Calculated properties

r2SCAN+rVV10 run on Li₂Ba₄Cd₃As₆ (lithium barium cadmium arsenide) in Cmcm finished: electron effective mass along a = 0.41 m₀, effective electron mass in the b direction = 0.58 m₀, conduction-band effective mass along c = 0.72 m₀
r2SCAN run on TiPt₂Zn₂ intermetallic in Cmmm finished: position of the reflectivity dip = 410 nm, minimum reflectance of the dip = 44 %
r2SCAN run on SrCaGa4 in Immm finished: formation energy from the elements = -0.58 eV atom⁻¹
HSE06 run on CuGaCl₄ (copper gallium chloride) in P-42c finished: calculated minimum vertical gap between the valence and conduction bands = 3.84 eV, bandgap calculated with spin–orbit coupling (SOC) = 3.74 eV
r2SCAN+rVV10 run on BaSnAs (barium tin arsenide) in P4/nmm finished: DOS(EF) (with SOC) = 0.36 per eV per atom
HSE06 run on Fr4TlBr5 in I4 finished: calculated bandgap energy = 4.74 eV
r2SCAN run on Be2Sn2As3P in C2 finished: band gap pressure coefficient = -19.8 meV/GPa, calculated band gap volume deformation potential = 1.40 eV, calculated hydrostatic deformation potential of the lowest direct gap (dE/d ln V) = 1.78 eV, modulus of hydrostatic compression = 70.6 GPa
r2SCAN+rVV10 run on AuSbTe in P2₁/c finished: compression modulus = 32 GPa
r2SCAN run on BaRhIn intermetallic in Pnma finished: width of the hyperbolic frequency range = 0.00 eV, mean ε2 over 800–2500 nm (interband only, no Drude term) = 29
r2SCAN + spin-orbit coupling run on Sc₃Al₃C₂O₅ in P6₃/mmc finished: energy separation of the spin-split valence bands = 0.00 meV, valence-band linear Rashba/Dresselhaus spin-splitting coefficient = 0.00 eV Å, conduction-electron spin splitting = 0.00 meV, CB spin-splitting coefficient α = 0.00 eV Å
r2SCAN run on CaYCu₂Ge₂ (calcium yttrium copper germanide) in P-3m1 finished: daylight transmittance of a 10 nm film = 39 %, width of the hyperbolic frequency range = 0.05 eV, mean ε2 over 800–2500 nm (interband only, no Drude term) = 31
HSE06 run on Sc8GeTe4Se3 in R-3m finished: calculated bandgap energy = 0.00 eV
r2SCAN+rVV10 run on NaBaLaCl₆ (sodium barium lanthanum chloride) in P-31c finished: density-of-states mass of conduction electrons = 41 m₀, effective density of states at the conduction band edge at 300 K = 6.6e+21 per cm³, spacing of the two lowest CBs = 0.00 eV, hole effective mass = 8.3 m₀, hole density-of-states effective mass = 15 m₀, valence-band effective DOS at 300 K = 1.5e+21 per cm³
r2SCAN run on Hf6InGa in P4/mmm finished: per-atom electron population of the occupied Hf(5d) states = 3.1, hafnium 5d band centre (filled states only, Fermi level at zero) = -1.68 eV, per-atom electron population of the occupied In(5s) states = 1.0, indium 5s band centre (filled states only, Fermi level at zero) = -6.61 eV, per-atom electron population of the occupied In(5p) states = 2.5, indium 5p band centre (filled states only, Fermi level at zero) = -2.78 eV
r2SCAN run on Ta₂Nb₃W₂ intermetallic in C2/m finished: elastic modulus c46 = -8.0 GPa
r2SCAN+U+rVV10 run on Mn4SiO4(TeO3)Br2 in P21/m finished: Curie–Weiss temperature = -117 K
r2SCAN run on Zr₂S₃ (zirconium sulfide) in P-31c finished: worst-axis resistivity scaling figure of merit ρ0 × λ = 86.7 ×10⁻¹⁶ Ω m²
r2SCAN run on K₂LiInP₂ (potassium lithium indium phosphide) in Cmce finished: volume per atom = 24.9 A^3/atom
HSE06 run on ScSe₅ (scandium selenide) in Cmcm finished: calculated bandgap energy = 0.00 eV
r2SCAN run on TiPdZn intermetallic in I4mm finished: imaginary part of the dielectric constant due to interband transitions at 3 eV = 14, imaginary part of the dielectric constant due to interband transitions at 5 eV = 9.9
r2SCAN run on YZr₂Ag intermetallic in P4mm finished: calculated bandgap energy = 0.00 eV
r2SCAN run on TaRu₂P (tantalum ruthenium phosphide) in Cmcm finished: spectral reflectance R(λ) at 450 nm = 55 %, spectral reflectance R(λ) at 550 nm = 56 %, spectral reflectance R(λ) at 633 nm = 58 %, spectral reflectance R(λ) at 650 nm = 58 %
r2SCAN run on Y₂Zn₃Ga intermetallic in Pmm2 finished: rigidity modulus = 54.7 GPa, elastic modulus = 133 GPa, Poisson ratio = 0.21, mass per unit volume = 6.13 g cm⁻³, modulus of hydrostatic compression = 75.5 GPa, universal anisotropy factor AU = 0.40
HSE06 run on ThVO₄F in C2/m finished: calculated minimum vertical gap between the valence and conduction bands = 4.85 eV, bandgap calculated with spin–orbit coupling (SOC) = 4.65 eV, calculated minimum vertical band gap in the presence of SOC = 4.85 eV